PET-OMat-S (machine-learned potential) gives Mn2Ti [P6_3/mmc] ((0001)-plane biaxial strain: -2.25%, cell clamped out of plane) an elastic strain energy of 17.60 meV atom⁻¹ and a half-trace of the in-plane stress tensor (compression negative) of -10.71 GPa.
PET-OMAD-S (machine-learned potential) gives ZrSiC2 [P6_3mc] ((0001)-plane biaxial strain: +1.5%, cell clamped out of plane) an elastic strain energy of 6.523 meV atom⁻¹ and a half-trace of the in-plane stress tensor (compression negative) of 5.120 GPa.
MACE-MPA-0 (machine-learned potential) predicts that a sheet of NbWSe4 (+0.5% biaxial strain in its plane) has an elastic strain energy of 0.723 meV atom⁻¹ and an avg. in-plane σ_2D (tension > 0) of 0.691 N/m.
EAM (force field) gives Ni2PtPdCo2 [P3m1] ([0001] axis strained by +1.6%, remaining dimensions unchanged) an elastic strain energy of 2.627 meV atom⁻¹ and a uniaxial stress (+ tensile, − compressive) of 4.186 GPa.
DFT (PBEsol) predicts that α-quartz silica [P3_121] (-1% [0001] uniaxial strain) has an elastic strain energy of 0.503 meV atom⁻¹ and a uniaxial stress (+ tensile, − compressive) of -0.911 GPa.
GFN1-xTB (tight binding) predicts that an ultrathin sheet of C (carbon) (strained +0.5% along both in-plane axes) has an elastic strain energy of 1.935 meV atom⁻¹ and an avg. in-plane σ_2D (tension > 0) of 2.344 N/m.
PET-OMat-S (machine-learned potential) predicts that HfVO4 [Pc] (-3% biaxial strain in the (001) plane) has an elastic strain energy of 22.15 meV atom⁻¹ and a half-trace of the in-plane stress tensor (compression negative) of -11.13 GPa.
DFT (LDA) predicts that SnGeSiN4 [P21/m] (-2% biaxial strain in the (001) plane) has an elastic strain energy of 9.820 meV atom⁻¹ and a half-trace of the in-plane stress tensor (compression negative) of -6.092 GPa.
DFT (PBE) gives Sc2TaNbO8 [P2] (-2.25% uniaxial strain along [001]) an elastic strain energy of 3.907 meV atom⁻¹ and a uniaxial stress (+ tensile, − compressive) of -4.647 GPa.
PET-OMat-S (machine-learned potential) predicts that GaPtMn [P6_3/mmc] (-1% [1-100] uniaxial strain) has an elastic strain energy of 0.658 meV atom⁻¹ and a uniaxial stress (+ tensile, − compressive) of -1.384 GPa.
MACE-MPA-0 (machine-learned potential) predicts that Mo2Ta3Zr3Si4 [Amm2] (+1.2% shear, axes [100] and [001]) has an elastic strain energy of 0.835 meV atom⁻¹ and a shear stress of 1.337 GPa.
SevenNet-0+D3(BJ) (machine-learned potential) gives TiZrBa2O6 [P4/mmm] ((110)-plane biaxial strain: -2.4%, cell clamped out of plane) an elastic strain energy of 21.57 meV atom⁻¹ and a half-trace of the in-plane stress tensor (compression negative) of -10.98 GPa.
DFT (PBEsol) gives A15 IrNb3 (biaxially strained by -2.4% in the (001) plane) an elastic strain energy of 33.88 meV atom⁻¹ and a half-trace of the in-plane stress tensor (compression negative) of -13.51 GPa.
WC predicts that Nb3TaP4 [C2] (+1.5% [100] uniaxial strain) has an elastic strain energy of 4.109 meV atom⁻¹ and a uniaxial stress (+ tensile, − compressive) of 5.640 GPa.
DFT (LDA) predicts that SnCu3 [P6_3/mmc] (+3% [1-100] uniaxial strain) (remark: doubtful: the k-mesh, or the interpolation on it, may be too coarse) has an elastic strain energy of 2.476 meV atom⁻¹.
DFT (r2SCAN) gives Zn6K2O7 [P4_2/mnm] (biaxially strained by -1.5% in the (100) plane) an elastic strain energy of 1.416 meV atom⁻¹ and a half-trace of the in-plane stress tensor (compression negative) of -2.309 GPa.
SevenNet-0 (machine-learned potential) predicts that AlCuNiRu [P4mm] (-2% [001] uniaxial strain) (remark: doubtful: it relaxed to a cell whose proportions differ from the given one's by over 8%) has an elastic strain energy of 0.781 meV atom⁻¹ and a uniaxial stress (+ tensile, − compressive) of -0.890 GPa.
EAM (force field) predicts that Ni9Pt2Fe [Cmmm] (biaxially strained by +1.5% in the (001) plane) has an elastic strain energy of 2.688 meV atom⁻¹ and a half-trace of the in-plane stress tensor (compression negative) of 2.436 GPa.
DFT (PBEsol) predicts that In3AlGaAs5 [Cm] (+0.5% uniaxial strain along [010]) has an elastic strain energy of 0.167 meV atom⁻¹ and a uniaxial stress (+ tensile, − compressive) of 0.414 GPa.
PET-OMat-S (machine-learned potential) predicts that Nb2CAs MAX phase (biaxially strained by +2.4% in the (0001) plane) has an elastic strain energy of 16.92 meV atom⁻¹ and a half-trace of the in-plane stress tensor (compression negative) of 7.142 GPa.
DFT (PBE) predicts that VNb2TaO10 [Pm] (-1.2% [010] uniaxial strain) has an elastic strain energy of 1.372 meV atom⁻¹ and a uniaxial stress (+ tensile, − compressive) of -2.479 GPa.
DFT (PBE) gives an ultrathin sheet of W3MoSe6Te2 (uniaxial strain of +2% in the sheet plane, transverse to the shortest primitive vector, no Poisson relaxation) an elastic strain energy of 4.270 meV atom⁻¹ and a σ_2D (uniaxial, tensile positive) of 2.020 N/m.
optB88-vdW predicts that TiGa2O5 [C2/c] (-0.8% [010] uniaxial strain) has an elastic strain energy of 0.373 meV atom⁻¹ and a uniaxial stress (+ tensile, − compressive) of -1.520 GPa.
DFT (PBE) gives WHfO4 [P2_1] (biaxially strained by +1.5% in the (001) plane) an elastic strain energy of 4.391 meV atom⁻¹ and a half-trace of the in-plane stress tensor (compression negative) of 4.465 GPa.